Simulation summary

With r2SCAN+D3(BJ), we obtain for SnTi2ZrS8 in No. 10 a ΔH_f of -1.35 eV atom⁻¹.
With vdW-DF3-opt1, we obtain for ScAsO4 in P2/c a hole conductivity effective mass (directional harmonic mean) of 2.769 m₀.
With OFR2, we obtain for Al3N2As in No. 156 an atomic volume of 13.7 Å^3/atom.
With PBEsol, we obtain for AgCd2GaSe4 in I-42m a K_0 of 56 GPa.
With LDA, we obtain for CdHg3Se4 in No. 160 (remark: doubtful: it includes the strain energy of another functional's geometry) a ΔH_f of -0.26 eV atom⁻¹.
Calculations on ScMgAu2 in P4/mmm with r2SCAN yield a ΔH_f of -0.76 eV atom⁻¹.
Calculations on Mn4Co4BiSb3 in P-43m with PET-OMat-S (machine-learned potential) (remark: without LO-TO splitting) yield a maximum zone-center phonon frequency (no LO-TO splitting) of 238 cm-1.
Calculations on MgSn2S2Se in Immm with mTASK (remark: doubtful) yield a hole conductivity effective mass (directional harmonic mean) of 0.312 m₀.
Calculations on IrSeF in No. 160 with vdW-DF3-opt1 yield a calculated E_gap of 0.97 eV.
With HSE03, we obtain for NiFe2Pt in No. 166 a DOS within ~0.2 eV of E_F of 0.734 states/eV per atom, a spin polarisation in the vicinity of the Fermi level of -64.83 % and a largest on-site spin moment of 3.447 Bohr magnetons.
Calculations on MgPb3S4 in P3m1 with HISS yield an atomic volume of 31.0 Å^3/atom.
Calculations on Zn2AuBa in No. 166 with PBEsol yield a softest optical mode frequency at q = 0 (negative if unstable) of 33.12 cm-1, a phonon-induced electrical resistivity parallel to the basal plane at 300 K of 48.31 μΩ·cm, a phonon-limited resistivity along the c axis at 300 K of 157.6 μΩ·cm, an electron-phonon coupling strength λ of 1.249 and a mean free path of electrons at 300 K of 2.138 nm.